DFT results

When Ga substituting for Si (site 2 of 3) in SiC (C2) (1 in 15) is calculated with r²SCAN (remark: doubtful: two programs disagree under PBEsol), the b is 14.03 Å and the mean dopant-site bond length (CN = 2) is 1.949 Å.

We ran r²SCAN on a neutral Pt vacancy in YbPt2 (Fd-3m) (24-atom cell) (remark: doubtful) and found that its DOS within ~0.4 eV of E_F is 4.694 states/eV per atom.

When V substituting for Hf in HfFe4Al (F-43m) (1 in 4) is calculated with GGA-PBEsol (remark: doubtful), the DOS within ~0.4 eV of E_F is 0.856 states/eV per atom, the near-E_F spin polarization is -3.93 %, the cell spin magnetic moment is 22.98 μB and the highest spin magnetic moment among all atomic sites is 1.700 μB.

When a thin film exposing the (110) face of MnAu8Cu2 (about 8 Å thick (on the ordered crystal's own axes), with Hg for the outermost Au) is calculated with WC, the total magnetic moment per atom is 0.39 Bohr magnetons per atom.

We ran r²SCAN on the point defect Be_Mg in ordered Mg0.4Cd0.6S0.2Te0.8 (Cm) (1 in 6) and found that its computed maximum bandgap in the neighbourhood of the Fermi energy is 1.414 eV and its computed energy gap between occupied and unoccupied states is 1.414 eV.

When Pt2PdGe4 (R-3m) is calculated with r²SCAN, the ΔH_f is -0.34 eV atom⁻¹.

When Pd substituting for Hf in cubic Hf3N4 (I-43d) (4.17% Pd) is calculated with GGA-PBEsol, the lattice parameter a is 6.660 Å, the mean dopant-site bond length (CN = 8) is 2.356 Å and the atomic volume change ΔΩ/Ω_0 is 0.374 %.

We ran PET-MAD-S 1.6 (machine-learned potential) on the point defect S_Se (site 4 of 10) in Nb3Se5 (P1) (1 in 30) and found that its substitution energy E_sub is -0.43 eV.

We ran HSE on a CoSnF6(10-10) slab (R-3) (6.0 Å film) and found that its computed band gap E_g is 3.92 eV.

We ran HSE on a two-dimensional (2D) nanosheet of Te2As2Se and found that its electron affinity (EA) is 3.97 eV.

We ran HSE on the point defect W_Nb (14-fold site) in Ti2Nb5Mo (I4/mmm) (1 in 20) and found that its substitution energy E_sub is 0.04 eV.

We ran GGA-PBEsol on the (100) surface of Na2MgSnSe4 (I-4) (6.9 Å film) and found that its electron affinity (EA) is 3.93 eV.

We ran r2SCAN+SOC on the (11-20) surface of Nb2CuC (P63/mmc) (6.2 Å film) and found that its DOS within ~0.2 eV of E_F is 0.736 states/eV per atom.

When the neutral point defect Mo_Li in Li2MoOF5 (Cm) (27-atom cell) is calculated with CAM-B3LYP (remark: doubtful), the computed maximum bandgap in the neighbourhood of the Fermi energy is 3.549 eV.

When RhPt4Al5 (P4/m) is calculated with HSE, the computed band gap E_g is 0.00 eV.

When the neutral point defect v_Ba (10-fold site) in Ba2As (Pnma) (24-atom cell) is calculated with HSE, the DOS within ~0.4 eV of E_F is 0.651 states/eV per atom.